According to r2SCAN meta-GGA, Se in P3221 (at 4.5 GPa) (remark: doubtful: it includes the strain energy of another functional's geometry) has an enthalpy relative to the C2/m phase of -108.0 meV/atom.